Compound & Symmetry & Case & Functional & Remark & Result \\
\hline
cubic RuTi & Pm$\bar{3}$m, no. 221 & fluorine trapped by the ruthenium vacancy, F coordination: 1 Ru + 4 Ti & DFT-r2SCAN & not checked against measurements & ZPE-uncorrected E$_{bind}$(F_i–vacancy) with attraction taken as positive 3.55 eV; ZPE-corrected binding energy of interstitial fluorine to the vacancy (positive for attraction) 3.55 eV \\
hexagonal MoP (molybdenum phosphide) & P$\bar{6}$m2, no. 187 & fluorine trapped by the phosphorus vacancy, F coordination: 6 Mo + 1 P & DFT-r2SCAN & not checked against measurements & ZPE-uncorrected E$_{bind}$(F_i–vacancy) with attraction taken as positive 2.80 eV; ZPE-corrected binding energy of interstitial fluorine to the vacancy (positive for attraction) 2.83 eV \\
hexagonal MoC (molybdenum monocarbide) & P$\bar{6}$m2, no. 187 & fluorine trapped by the carbon vacancy, F coordination: 6 Mo + 8 C & PBEsol on rescaled r2SCAN geometries & not checked against measurements & ZPE-uncorrected E$_{bind}$(F_i–vacancy) with attraction taken as positive 4.60 eV; vacancy trap binding energy for the fluorine interstitial (attraction positive, r2SCAN ZPVE included) 4.61 eV \\
tetragonal TiTaN$_{2}$ & I4$_{1}$/amd, no. 141 & fluorine trapped by the nitrogen vacancy, F next to 3 Ta, 3 Ti and 12 N & DFT-r2SCAN & not checked against measurements; the real crystal is probably full of vacancies, unlike this ideal one & ZPE-uncorrected E$_{bind}$(F_i–vacancy) with attraction taken as positive 3.23 eV; ZPE-corrected binding energy of interstitial fluorine to the vacancy (positive for attraction) 3.27 eV \\
hexagonal Ta$_{2}$AlC & P6$_{3}$/mmc, no. 194 & fluorine trapped by the aluminum vacancy, F coordination: 2 Al + 2 Ta & RPBE on rescaled r2SCAN geometries & not checked against measurements & ZPE-uncorrected E$_{bind}$(F_i–vacancy) with attraction taken as positive 1.10 eV; vacancy trap binding energy for the fluorine interstitial (attraction positive, r2SCAN ZPVE included) 1.09 eV \\